DFT results

compound & symmetry & system & functional & remark & result \\
\hline
TeMoO6 & - & sheet, +4.5% biaxial strain in its plane & PBEsol & doubtful & conduction band minimum below the vacuum level 7.4 eV \\
tetragonal Co2 Cu1 & I4/mcm & - & PBE & - & unit-cell edge length a 5.601 Å; c-axis lattice parameter 4.554 Å; density 8.434 g/cc; mean nearest-neighbor separation 2.250 Å; shortest bond length from Co to its first coordination sphere 2.237 Å; longest center-to-vertex distance in the Co coordination polyhedron 2.441 Å \\